First-principles data

Crystal	Space group	Theory	Remark	Energy of mixing from C and Ge in the Fd-3m structure [meV/atom]
C3 Ge1	P4̄m2, #115	PBEsol	doubtful: the cell and its end members may not have kept one structure	835.8